First-principles data

r²SCAN gives a (110) slab of silver copper fluoride (Ag₂Cu₃F₈) (space group C2/m, monoclinic) (10.2-Å-thick slab) a conduction band minimum below the vacuum level of 5.5 eV.
N12-SX predicts that HgRb₂GeSe₄(100) surface (space group I4̄, tetragonal) (11.6-Å-thick slab) has an ionization potential (IP) of 5.6 eV.
WC gives a (100) slab of MnNi₂Zn intermetallic (space group I4/mmm, tetragonal) (3.7-Å-thick slab) a magnetization M of 1.2 μB per atom.
PBEsol gives a (001) slab of indium zirconium chloride (In₂ZrCl₆) (space group C2/m, monoclinic) (22.9-Å-thick slab) (remark: doubtful: the cell may not be fully relaxed) a geometric slab thickness excluding atomic radii of 20.89 Å.
MACE-MPA-0 (machine-learned potential) gives a neutral Hf-on-Pb antisite in thallium lead hafnium sulfide (Tl₂PbHfS₄) (space group C2/c, monoclinic) (32-site supercell, all Δμ = 0 relative to the elemental phases) a defect formation enthalpy ΔHf of -0.8 eV.
r²SCAN gives VCo3Ni3 (space group P63/m) (remark: doubtful) a magnetization M of 0.8 μB per atom.
HSE06 gives the neutral N vacancy (site 4 of 4) in tantalum niobium nitride (Ta₆NbN₇) (space group Amm2, orthorhombic) (28 atoms/cell) a mean density of states in a window of roughly ±0.4 eV centred on EF of 0.178 states/eV per atom.
r²SCAN gives LaScPd₂ intermetallic (space group P4/mmm, tetragonal) a lattice parameter a of 3.422 Å, a lattice parameter c of 7.169 Å, a mass density of 7.845 g/cm3, a mean nearest-neighbor separation of 2.929 Å and a minimum atomic pair distance r_min of 2.836 Å.
TM predicts that IrAsTe(001) surface (space group P2₁/c, monoclinic) (15.5-Å-thick slab) has a computed energy band gap of 0.3 eV.
r²SCAN predicts that the (010) surface of Y2CoSi2 (space group C2/m) (4.1 Å film) has a surface energy per unit area of 1.7 J m⁻².
r²SCAN predicts that a (110) slab of V₅Mo₄ intermetallic (space group I4/mmm, tetragonal) (6.4-Å-thick slab) has a mean nearest-neighbor separation of 2.588 Å, a geometric slab thickness excluding atomic radii of 4.379 Å and a minimum atomic pair distance r_min of 2.581 Å.
HSE06 predicts that a (100) slab of HfTiZnGa intermetallic (space group I4̄m2, tetragonal) (4.1-Å-thick slab) has a workfunction of 3.8 eV.